{"formula": "HfO2", "sg": "Pca21", "case": "(110) surface, 10.9 Å film", "xc": "HSE06", "computed energy band gap [eV]": 5.2, "experiment": "bulk HfO2 (monoclinic, P21/c): band gap 5.7 eV"}
{"formula": "zirconium gold boride Zr2AuB2", "sg": "Cmmm, no. 65", "xc": "PET-MAD-S 1.6 (machine-learned potential)", "lowest zone-center optical phonon frequency (negative if imaginary) [cm^-1]": 88.47}
{"formula": "HfZr3Sb2P2", "sg": "P3m1", "case": "(11-20) surface, 9.5 Å film", "xc": "PBEsol", "average distance from each atom to its closest neighbor [Å]": 2.587, "geometric slab thickness excluding atomic radii [Å]": 8.036, "smallest interatomic separation [Å]": 2.442}
{"formula": "strontium calcium lead selenide Sr2CaPbSe4", "sg": "P2/m, no. 10", "xc": "MACE-MPA-0 (machine-learned potential)", "isotropic shear modulus μ (Hill approximation) [GPa]": 27.40, "polycrystalline Young's modulus (Hill) [GPa]": 68.09, "Poisson's ratio from the Hill-averaged bulk and shear moduli": 0.242, "polycrystalline longitudinal sound velocity [km s⁻¹]": 3.964, "shear sound speed (polycrystalline) [km s⁻¹]": 2.312, "Debye temperature from elastic constants [K]": 246.0}